Relaxed structures from a DFT study of ZrCl4 adsorbed on GaN(10-10), with one NH2 on each top Ga and one H on each top N

They can include metastable forms and reference structures, such as a clean host or a free molecule. Learned potentials proposed many of the starting structures, and made any amorphous part.

A slab (Cl4Ga48H36N60Zr), relaxed in r2SCAN+rVV10 with the first 72 atoms held:
149
Lattice="10.8451 0 0 -4.9375 9.0948 0 0 0 35" pbc="T T F"
H 2.153 0.94 5
H 4.947 2.454 5.001
H 7.739 3.969 5
H -0.313 5.485 5.001
H 2.476 7.003 5
H 5.271 8.517 5.001
H 4.32 0.944 5.148
H 7.113 2.458 5.148
H -0.94 3.975 5.149
H 1.854 5.49 5.149
H 4.644 7.007 5.148
H -3.407 8.523 5.148
N 1.445 0.383 5.471
N 4.237 1.899 5.471
N 7.03 3.414 5.471
N -1.023 4.93 5.472
N 1.769 6.446 5.472
N 4.561 7.962 5.471
H 8.385 1.216 6.479
H 0.332 2.733 6.479
H 3.125 4.248 6.479
H 5.918 5.764 6.479
H -2.135 7.279 6.479
H 0.656 8.796 6.479
Ga 1.394 0.711 7.309
Ga 4.186 2.227 7.309
Ga 6.979 3.743 7.309
Ga -1.074 5.258 7.309
Ga 1.718 6.775 7.31
Ga 4.51 8.29 7.309
N 8.537 0.934 7.448
N 0.484 2.45 7.448
N 3.276 3.966 7.448
N 6.068 5.481 7.448
N -1.985 6.997 7.448
N 0.807 8.513 7.448
Ga 6.809 0.778 8.312
N 3.084 0.95 8.274
Ga -1.244 2.294 8.312
N 5.876 2.466 8.274
Ga 1.548 3.81 8.312
N 8.668 3.982 8.274
Ga 4.341 5.326 8.312
N 0.615 5.498 8.275
Ga -3.712 6.841 8.312
N 3.407 7.013 8.274
Ga -0.92 8.357 8.312
N 6.199 8.529 8.274
N 7.122 0.198 10.128
Ga 2.789 1.514 10.105
N -0.93 1.714 10.127
Ga 5.582 3.03 10.106
N 1.862 3.23 10.127
Ga 8.374 4.546 10.106
N 4.654 4.745 10.127
Ga 0.321 6.062 10.106
N -3.399 6.261 10.127
Ga 3.113 7.577 10.106
N -0.607 7.777 10.128
Ga 5.905 9.093 10.105
Ga 5.421 0.001 11.048
N 1.697 0.198 11.031
Ga 8.213 1.517 11.047
N 4.489 1.714 11.031
Ga 0.16 3.033 11.048
N 7.282 3.229 11.032
Ga 2.952 4.549 11.048
N -0.771 4.745 11.031
Ga 5.745 6.064 11.048
N 2.021 6.261 11.031
Ga -2.309 7.58 11.048
N 4.813 7.777 11.031
Ga 1.392 0.758 12.862
N 8.518 0.955 12.873
Ga 4.189 2.276 12.864
N 0.464 2.471 12.879
Ga 6.978 3.791 12.865
N 3.257 3.988 12.883
Ga -1.076 5.305 12.863
N 6.046 5.501 12.878
Ga 1.72 6.822 12.863
N -2.007 7.017 12.874
Ga 4.51 8.336 12.864
N 0.791 8.535 12.873
Ga 6.819 0.76 13.798
N 3.094 0.958 13.779
Ga 9.604 2.271 13.797
N 5.887 2.475 13.793
Ga 1.556 3.786 13.796
N 8.679 3.986 13.787
Ga 4.352 5.304 13.807
N 0.629 5.498 13.78
Ga 7.139 6.821 13.8
N 3.42 7.015 13.786
Ga -0.913 8.339 13.789
N -4.635 8.536 13.785
Ga 10.827 0.013 15.607
N 7.122 0.204 15.616
Ga 2.792 1.514 15.603
N 9.908 1.715 15.626
Ga 5.587 3.043 15.619
N 1.86 3.216 15.643
Ga 8.36 4.563 15.608
N 4.646 4.736 15.65
Ga 0.305 6.093 15.592
N 7.432 6.252 15.622
Ga 3.105 7.605 15.604
N -0.617 7.779 15.605
N 1.71 0.166 16.466
N 4.514 1.68 16.473
Ga 0.16 3.018 16.546
N 7.308 3.201 16.5
N -0.754 4.729 16.469
N 2.027 6.244 16.47
N 4.827 7.747 16.477
Ga 8.224 1.471 16.612
Ga 2.939 4.536 16.554
Ga 5.757 6.034 16.606
Ga -2.298 7.532 16.579
Ga 0.503 9.04 16.582
H 1.625 0.451 17.444
H 7.118 3.59 17.433
H -0.88 5.106 17.416
H 1.845 6.6 17.417
H 4.645 8.134 17.413
H 4.307 1.89 17.451
N 8.593 0.743 18.303
N 6.156 5.435 18.346
N -1.918 6.923 18.294
N 0.899 8.416 18.301
N 0.25 2.587 18.426
N 3.137 4.152 18.436
H 7.859 0.085 18.564
H 0.032 1.597 18.556
H 4.003 3.646 18.611
H -2.453 6.128 18.618
H 0.229 7.703 18.586
H -0.564 3.058 18.824
H 3.27 5.058 18.887
H 5.376 5.07 18.879
H 6.528 6.184 18.923
H 5.784 0.034 19.022
H -1.904 7.61 19.038
H 8.692 1.379 19.086
Cl 2.95 1.144 19.388
Cl 0.607 5.319 19.864
Zr 1.754 3.201 20.119
Cl 0.237 2.116 21.591
Cl 3.502 3.924 21.577

A slab (Cl4Ga48H36N60Zr), relaxed in r2SCAN+rVV10 with the first 72 atoms held:
149
Lattice="10.8451 0 0 -4.9375 9.0948 0 0 0 35" pbc="T T F"
H 2.153 0.94 5
H 4.947 2.454 5.001
H 7.739 3.969 5
H -0.313 5.485 5.001
H 2.476 7.003 5
H 5.271 8.517 5.001
H 4.32 0.944 5.148
H 7.113 2.458 5.148
H -0.94 3.975 5.149
H 1.854 5.49 5.149
H 4.644 7.007 5.148
H -3.407 8.523 5.148
N 1.445 0.383 5.471
N 4.237 1.899 5.471
N 7.03 3.414 5.471
N -1.023 4.93 5.472
N 1.769 6.446 5.472
N 4.561 7.962 5.471
H 8.385 1.216 6.479
H 0.332 2.733 6.479
H 3.125 4.248 6.479
H 5.918 5.764 6.479
H -2.135 7.279 6.479
H 0.656 8.796 6.479
Ga 1.394 0.711 7.309
Ga 4.186 2.227 7.309
Ga 6.979 3.743 7.309
Ga -1.074 5.258 7.309
Ga 1.718 6.775 7.31
Ga 4.51 8.29 7.309
N 8.537 0.934 7.448
N 0.484 2.45 7.448
N 3.276 3.966 7.448
N 6.068 5.481 7.448
N -1.985 6.997 7.448
N 0.807 8.513 7.448
Ga 6.809 0.778 8.312
N 3.084 0.95 8.274
Ga -1.244 2.294 8.312
N 5.876 2.466 8.274
Ga 1.548 3.81 8.312
N 8.668 3.982 8.274
Ga 4.341 5.326 8.312
N 0.615 5.498 8.275
Ga -3.712 6.841 8.312
N 3.407 7.013 8.274
Ga -0.92 8.357 8.312
N 6.199 8.529 8.274
N 7.122 0.198 10.128
Ga 2.789 1.514 10.105
N -0.93 1.714 10.127
Ga 5.582 3.03 10.106
N 1.862 3.23 10.127
Ga 8.374 4.546 10.106
N 4.654 4.745 10.127
Ga 0.321 6.062 10.106
N -3.399 6.261 10.127
Ga 3.113 7.577 10.106
N -0.607 7.777 10.128
Ga 5.905 9.093 10.105
Ga 5.421 0.001 11.048
N 1.697 0.198 11.031
Ga 8.213 1.517 11.047
N 4.489 1.714 11.031
Ga 0.16 3.033 11.048
N 7.282 3.229 11.032
Ga 2.952 4.549 11.048
N -0.771 4.745 11.031
Ga 5.745 6.064 11.048
N 2.021 6.261 11.031
Ga -2.309 7.58 11.048
N 4.813 7.777 11.031
Ga 1.397 0.757 12.864
N 8.515 0.953 12.876
Ga 4.188 2.275 12.862
N 0.465 2.471 12.882
Ga 6.976 3.792 12.864
N 3.26 3.988 12.877
Ga -1.072 5.309 12.864
N 6.05 5.504 12.876
Ga 1.719 6.821 12.867
N -2.005 7.018 12.876
Ga 4.507 8.334 12.864
N 0.785 8.529 12.87
Ga 6.805 0.753 13.791
N 3.096 0.956 13.781
Ga 9.603 2.271 13.783
N 5.888 2.472 13.784
Ga 1.565 3.795 13.795
N -2.162 3.986 13.786
Ga 4.351 5.307 13.806
N 0.627 5.502 13.792
Ga 7.141 6.82 13.8
N 3.42 7.019 13.79
Ga -0.912 8.335 13.801
N 6.209 8.535 13.785
Ga -0.002 0.002 15.606
N 7.106 0.187 15.61
Ga 2.803 1.528 15.606
N 9.904 1.702 15.636
Ga 5.558 3.05 15.607
N 1.865 3.226 15.63
Ga -2.483 4.577 15.601
N 4.655 4.752 15.626
Ga 0.322 6.09 15.617
N 7.442 6.262 15.63
Ga 3.097 7.586 15.616
N -0.613 7.774 15.621
N 1.722 0.168 16.46
Ga 8.197 1.494 16.524
N 4.517 1.679 16.487
Ga 0.159 3.032 16.477
N 7.293 3.216 16.455
N -0.757 4.721 16.488
N 2.044 6.218 16.489
N 4.82 7.771 16.49
Ga 2.989 4.506 16.634
Ga 5.753 6.039 16.603
Ga -2.293 7.539 16.595
Ga 0.486 9.053 16.612
H 1.551 0.485 17.416
H 4.283 2.108 17.403
H 7.204 3.494 17.436
H 1.867 6.603 17.427
H -0.929 5.03 17.452
H 4.715 8.057 17.469
N 3.471 3.779 18.28
N -1.92 6.992 18.341
N 0.849 8.295 18.292
N 8.128 1.025 18.387
N 5.792 5.684 18.427
H 7.879 0.036 18.459
H 0.141 7.598 18.521
Cl 0.563 2.377 18.597
H 7.281 1.507 18.694
H 4.165 4.396 18.704
H -2.59 6.335 18.726
H 6.456 5.03 18.826
H 2.723 3.635 18.946
H 5.814 6.527 18.988
H -1.822 7.736 19.023
H 0.908 8.905 19.1
Cl 8.455 3.763 19.596
H -4.365 8.785 19.612
N 5.504 8.842 19.874
Zr 9.387 1.486 20.282
H 5.308 8.081 20.52
Cl 7.619 0.487 21.495
Cl -0.14 2.478 21.997

A slab (Ga48H36N60), relaxed in r2SCAN+rVV10 with the first 72 atoms held:
144
Lattice="10.8451 0 0 -4.9375 9.0948 0 0 0 31" pbc="T T F"
H 2.153 0.94 5
H 4.947 2.454 5.001
H 7.739 3.969 5
H -0.313 5.485 5.001
H 2.476 7.003 5
H 5.271 8.517 5.001
H 4.32 0.944 5.148
H 7.113 2.458 5.148
H -0.94 3.975 5.149
H 1.854 5.49 5.149
H 4.644 7.007 5.148
H -3.407 8.523 5.148
N 1.445 0.383 5.471
N 4.237 1.899 5.471
N 7.03 3.414 5.471
N -1.023 4.93 5.472
N 1.769 6.446 5.472
N 4.561 7.962 5.471
H 8.385 1.216 6.479
H 0.332 2.733 6.479
H 3.125 4.248 6.479
H 5.918 5.764 6.479
H -2.135 7.279 6.479
H 0.656 8.796 6.479
Ga 1.394 0.711 7.309
Ga 4.186 2.227 7.309
Ga 6.979 3.743 7.309
Ga -1.074 5.258 7.309
Ga 1.718 6.775 7.31
Ga 4.51 8.29 7.309
N 8.537 0.934 7.448
N 0.484 2.45 7.448
N 3.276 3.966 7.448
N 6.068 5.481 7.448
N -1.985 6.997 7.448
N 0.807 8.513 7.448
Ga 6.809 0.778 8.312
N 3.084 0.95 8.274
Ga -1.244 2.294 8.312
N 5.876 2.466 8.274
Ga 1.548 3.81 8.312
N 8.668 3.982 8.274
Ga 4.341 5.326 8.312
N 0.615 5.498 8.275
Ga -3.712 6.841 8.312
N 3.407 7.013 8.274
Ga -0.92 8.357 8.312
N 6.199 8.529 8.274
N 7.122 0.198 10.128
Ga 2.789 1.514 10.105
N -0.93 1.714 10.127
Ga 5.582 3.03 10.106
N 1.862 3.23 10.127
Ga 8.374 4.546 10.106
N 4.654 4.745 10.127
Ga 0.321 6.062 10.106
N -3.399 6.261 10.127
Ga 3.113 7.577 10.106
N -0.607 7.777 10.128
Ga 5.905 9.093 10.105
Ga 5.421 0.001 11.048
N 1.697 0.198 11.031
Ga 8.213 1.517 11.047
N 4.489 1.714 11.031
Ga 0.16 3.033 11.048
N 7.282 3.229 11.032
Ga 2.952 4.549 11.048
N -0.771 4.745 11.031
Ga 5.745 6.064 11.048
N 2.021 6.261 11.031
Ga -2.309 7.58 11.048
N 4.813 7.777 11.031
Ga 1.393 0.759 12.863
N 8.52 0.957 12.876
Ga 4.185 2.274 12.863
N 0.466 2.472 12.877
Ga 6.977 3.79 12.864
N 3.259 3.988 12.876
Ga -1.076 5.306 12.863
N 6.051 5.504 12.877
Ga 1.716 6.822 12.863
N -2.002 7.02 12.877
Ga 4.508 8.338 12.863
N 0.79 8.535 12.877
Ga 6.82 0.759 13.798
N 3.093 0.954 13.785
Ga -1.234 2.274 13.799
N 5.885 2.47 13.786
Ga 1.559 3.79 13.799
N 8.678 3.986 13.785
Ga 4.351 5.306 13.799
N 0.625 5.502 13.785
Ga -3.702 6.822 13.799
N 3.417 7.018 13.785
Ga -0.91 8.338 13.799
N 6.209 8.533 13.785
Ga 10.833 0.016 15.604
N 7.13 0.205 15.626
Ga 2.78 1.532 15.604
N -0.924 1.72 15.627
Ga 5.572 3.048 15.604
N 1.87 3.236 15.627
Ga 8.364 4.563 15.603
N 4.66 4.752 15.626
Ga 0.311 6.08 15.603
N -3.391 6.267 15.627
Ga 3.103 7.596 15.603
N -0.599 7.784 15.627
N 1.709 0.169 16.483
N 4.501 1.686 16.483
N 7.293 3.202 16.484
N -0.76 4.716 16.482
N 2.031 6.234 16.482
N 4.824 7.749 16.483
Ga 8.242 1.492 16.59
Ga 0.191 3.007 16.588
Ga 2.981 4.524 16.589
Ga 5.774 6.039 16.588
Ga -2.278 7.554 16.59
Ga 0.514 9.073 16.589
H 1.497 0.52 17.422
H 4.287 2.038 17.422
H 7.08 3.554 17.423
H -0.972 5.067 17.422
H 1.819 6.588 17.421
H 4.61 8.101 17.422
N 8.627 0.877 18.332
N 0.572 2.391 18.33
N 3.363 3.908 18.331
N 6.153 5.423 18.331
N -1.895 6.94 18.332
N 0.898 8.457 18.331
H 9.589 1.105 18.579
H 1.532 2.619 18.582
H 4.324 4.135 18.581
H 7.114 5.649 18.582
H -0.934 7.168 18.58
H 1.86 8.681 18.579
H 8.043 1.283 19.055
H -0.016 2.795 19.052
H 2.778 4.313 19.055
H 5.568 5.827 19.054
H -2.48 7.344 19.056
H 0.315 8.86 19.057
